Calculated properties

tetragonal LaOS$_2$Sc (#129), with the lattice vectors of LaScOSe$_2$; TASK; median optical excitation energy: 6.410 eV
rhombohedral PtTe (#166); r2SCAN+D3(BJ); a-axis lattice constant: 3.958 Å; cell length c: 20.16 Å; mass density: 11.76 g/cm3; mean nearest-neighbour distance: 2.597 Å; shortest Te nearest-neighbour distance: 2.597 Å; maximum distance from Te to its first-shell neighbors: 2.597 Å; vs measured: a = 3.963, c = 19.983 Å (ZrCl type, monoclinic structure described in idealised rhombohedral symmetry, hexagonal axes)
rhombohedral Ge$_4$SSe$_2$Te (#160); r2SCAN; ΔH$_f$: -0.12 eV atom⁻¹
cubic silver(I) oxide (#227); HSE06; calculated band gap E$_g$: 2.15 eV; vs measured: Ag2O (Pn-3m): band gap = 1.2 eV (300 K)
tin(IV) sulfide, 2D slab, +2.4% in-plane biaxial strain; r2SCAN (remark: without LO-TO splitting); highest Γ-point phonon frequency: 344 cm-1
cubic CoFeTaTi (#216), -1% equibiaxial strain in (001); EAM (force field); average volume per atom: 13.9 Å3/atom
monoclinic IrPdPt$_2$Si$_4$ (#6), [001] axis strained uniaxially by -1.6%; PBEsol; a-axis lattice constant: 5.498 Å; unit cell dimension b: 3.593 Å; cell length c: 5.877 Å; mass density: 11.46 g/cm3; mean nearest-neighbour distance: 2.407 Å; shortest Ir nearest-neighbour distance: 2.397 Å
vacancy-ordered double perovskite Cs2PtCl6 (Fm-3m), +1.6% uniaxial strain along [110], other dimensions held; HSE06 (remark: doubtful); direction-averaged hole mass m$_h$ (harmonic mean): 3.776 m_e
TiSn3S7Te (P3m1), +2.4% uniaxial strain along [11-20]; r2SCAN+rVV10; strain energy per atom: 3.886 meV atom⁻¹; longitudinal stress in uniaxial tension (+) or compression (−): 2.325 GPa
tetragonal Al$_2$N$_4$ScY (#119); optB86b-vdW; direction-averaged hole mass m$_h$ (harmonic mean): 0.442 m_e
trigonal CHfNTa (#156); OFR2 (remark: doubtful: it includes the strain energy of another functional's geometry); ΔH$_f$: -0.85 eV atom⁻¹
tetragonal AlCrCu (#107); MACE-MPA-0 (machine-learned potential) (remark: not the ground state; doubtful: it relaxed to a cell whose proportions differ from the given one's by over 8%); G$_{VRH}$: 40.28 GPa; VRH Young's modulus: 106.7 GPa; C$_{11}$: 172.8 GPa; C$_{12}$: 38.84 GPa; C$_{13}$: 130.3 GPa; C$_{33}$: 176.4 GPa
rhombohedral AlIn$_6$Sb$_7$ (#160), [0001] axis strained uniaxially by +2%; r2SCAN; strain energy per atom: 3.182 meV atom⁻¹; longitudinal stress in uniaxial tension (+) or compression (−): 1.501 GPa
rhombohedral Al$_4$Pt$_2$V (#166); HSE06 (remark: not the ground state); calculated band gap E$_g$: 0.00 eV
rhombohedral Al$_4$As$_4$SZn (#160); HSE06; calculated minimum vertical band gap: 2.272 eV; direction-averaged hole mass m$_h$ (harmonic mean): 0.327 m_e
antiperovskite Mn4N (Pm-3m); PBEsol; total magnetic moment per atom: 0.31 μB/atom; vs measured: saturation moment per atom = 0.24 μB